O-covered Al(110) at a coverage of 1.1 O atoms/nm², starting from the clean surface, surface unit cell of 0.90 nm² / r2SCAN+rVV10 (remark: from a provisional projection) / average back-bond ICOHP to Al before surface modification (bonds that stay intact, surface Al that receives 1 added O): -2.03 eV / avg. ICOHP (Al–Al back bonds, intact), after modification, surface Al bound to 1 added O: -1.75 eV